ordered In<sub>0.2</sub>Al<sub>0.8</sub>P<sub>0.8</sub>As<sub>0.2</sub> (Imm2, No. 44) by SevenNet-l3i5 (machine-learned potential) → bulk elastic modulus 72 GPa
SrGeP<sub>2</sub>O<sub>8</sub> (C2/m, No. 12) by r2SCAN → bulk elastic modulus 88 GPa
Au<sub>2</sub>CdGeS<sub>4</sub> (Pmn2<sub>1</sub>, No. 31) by PET-MAD-S 1.6 (machine-learned potential) → bulk elastic modulus 26 GPa
TlCrF6 (R-3) by r2SCAN → bulk elastic modulus 33 GPa
TaTi<sub>7</sub>N<sub>4</sub> (P3m1, No. 156) by MACE-MPA-0 (machine-learned potential) → bulk elastic modulus 189 GPa
Nb3BC3 (Imm2) by PET-OMat-S (machine-learned potential) → bulk elastic modulus 270 GPa
Mn2NiSi (I4/mmm) by LDA → bulk elastic modulus 252 GPa
Ag2Ni (P-3m1) by EAM (force field) → bulk elastic modulus 114 GPa
KNaNb2Se6 (Cmm2) by PBEsol → bulk elastic modulus 31 GPa
BeCd<sub>2</sub>Se<sub>2</sub>Te (P3m1, No. 156) by r2SCAN → bulk elastic modulus 53 GPa
MgIn<sub>2</sub>Se<sub>4</sub> (I-4, No. 82) by PET-OMat-S+D3(BJ) (machine-learned potential) → bulk elastic modulus 31 GPa
NbFeAs (P-62m, No. 189) by LDA (remark: not the ground state) → bulk elastic modulus 244 GPa
Hg<sub>2</sub>Zn<sub>5</sub>S<sub>4</sub>Se<sub>3</sub> (R3m, No. 160) by PET-OMAD-S (machine-learned potential) → bulk elastic modulus 63 GPa
GeSe<sub>2</sub> (P3<sub>1</sub>21, No. 152) by r2SCAN (remark: doubtful: the cell is unstable against strain in DFT) → bulk elastic modulus 26 GPa
Zr<sub>2</sub>NiSi<sub>3</sub> (Fmmm, No. 69) by MACE-MPA-0 (machine-learned potential) → bulk elastic modulus 140 GPa
NbAg<sub>2</sub> (P6/mmm, No. 191), with the lattice vectors of NbCu<sub>2</sub> by HSE06 → bulk elastic modulus 406 GPa
WNb10 (C2/m) by PET-OMat-S (machine-learned potential) → bulk elastic modulus 177 GPa
WRu<sub>6</sub>Al<sub>5</sub> (Cmmm, No. 65) by PET-OMat-S (machine-learned potential) → bulk elastic modulus 218 GPa
La<sub>4</sub>AuAg<sub>2</sub>Ga (R-3m, No. 166) by SevenNet-l3i5 (machine-learned potential) → bulk elastic modulus 52 GPa
LiSbS (P2<sub>1</sub>/m, No. 11) by rev-vdW-DF2 → bulk elastic modulus 31 GPa
YPdAl5 (P4/mmm) by HSE06 → bulk elastic modulus 95 GPa
PdNiCuSb (Pmmm, No. 47) by SevenNet-0 (machine-learned potential) → bulk elastic modulus 134 GPa
Cs2CdGeTe4 (I-42m) by MACE-MPA-0 (machine-learned potential) → bulk elastic modulus 13 GPa
Hf2ReMn3 (R-3m) by r2SCAN → bulk elastic modulus 177 GPa
YPt<sub>2</sub>Al (P6<sub>3</sub>/mmc, No. 194) by HSE06 → bulk elastic modulus 136 GPa
Mg4CdSe2Te3 (R3m) by PET-OMat-S (machine-learned potential) → bulk elastic modulus 37 GPa
Ru<sub>2</sub>NiPtSi<sub>2</sub> (P4/mmm, No. 123) by PBEsol → bulk elastic modulus 246 GPa
Fe<sub>3</sub>CoNi<sub>4</sub> (P4/mmm, No. 123) by SevenNet-l3i5 (machine-learned potential) → bulk elastic modulus 211 GPa
FePd<sub>2</sub> (Pnma, No. 62) by PET-OMat-S (machine-learned potential) → bulk elastic modulus 147 GPa
FeIr<sub>2</sub> (P2<sub>1</sub>/m, No. 11) by PET-OMat-S (machine-learned potential) → bulk elastic modulus 301 GPa
TiV<sub>2</sub>C<sub>2</sub> (Immm, No. 71) by MACE-MPA-0 (machine-learned potential) → bulk elastic modulus 197 GPa
cubic GeTiO<sub>3</sub> by rev-vdW-DF2+U → bulk elastic modulus 181 GPa